Calculated properties

With r2SCAN meta-GGA, we obtain for a (011) slab of La5RhSb2 (No. 62) (remark: on (011)) a r2SCAN E_act for surface dissociation of H2O (gas-phase initial state) of 0.00 eV.
With r2SCAN meta-GGA, we obtain for a (010) slab of lanthanum digermanide (No. 65) (remark: on (010), with the saddle 0.46 eV below the gas) a r2SCAN E_act for surface dissociation of H2O (gas-phase initial state) of 0.00 eV.
Calculations on a (210) slab of WCoB (No. 62) with r2SCAN meta-GGA (remark: on (210), with the saddle 0.37 eV below the gas) yield a r2SCAN E_act for surface dissociation of H2O (gas-phase initial state) of 0.00 eV.
With r2SCAN meta-GGA, we obtain for the (11-21) surface of Ti2Ge (P-62m) (remark: on the second side of (11−21), with the saddle 1.02 eV below the gas) a r2SCAN E_act for surface dissociation of H2O (gas-phase initial state) of 0.00 eV.
Calculations on a (40-1) slab of Nb4Ru (No. 12) with r2SCAN meta-GGA (remark: on (40−1), with the saddle 0.63 eV below the gas) yield a r2SCAN E_act for surface dissociation of H2O (gas-phase initial state) of 0.00 eV.
Calculations on a (001) slab of ZrMnIr (No. 74) with r2SCAN meta-GGA (remark: on the Zr side of (001), with the saddle 0.94 eV below the gas) yield a r2SCAN E_act for surface dissociation of H2O (gas-phase initial state) of 0.00 eV.
Calculations on the (121) surface of Ca3Au4Ga4 (Immm) with r2SCAN meta-GGA (remark: on (121), with the saddle 0.52 eV below the gas) yield a r2SCAN E_act for surface dissociation of H2O (gas-phase initial state) of 0.00 eV.
With r2SCAN meta-GGA, we obtain for the (22-3) surface of Cu5Sn2S7 (C2) (remark: on the first side of (22−3), with the saddle 0.84 eV below the gas) a r2SCAN E_act for surface dissociation of H2O (gas-phase initial state) of 0.00 eV.